First-principles data

α-cristobalite SiO2(101) with 4.9 single silanols per nm², loss peak (mostly the O-H stretch of hydrogen-bonded OH bonded to Si; the higher in wavenumber of 2 such) in the infrared difference spectrum (after less before, reacting groups only, field normal to the surface, 20 cm-1 line width) of the step Hf-O-H* + InMe3 → Hf-O-InMe2* + CH4 (earlier: HfCl4 binds at O-H and loses Cl as HCl, then H2O replaces the grafted group's Cl with OH, releasing HCl (three times)), 1.6 nm² cell; r2SCAN+rVV10 (remark: such values missed their lab check in r2SCAN+rVV10; the product may have lower forms); harmonic vibrational frequency: 3359 cm-1